r²SCAN predicts that hexagonal Cu2MgLa (space group P63/mmc, hexagonal) has a % change in a per 1% change in cell volume of 0.20 and a Δc/c (%) per 1% ΔV/V of 0.59.